DFT results

Within SCAN, GeSi2C3 [P6_3mc] is found to have a ΔH_f of -0.08 eV/atom.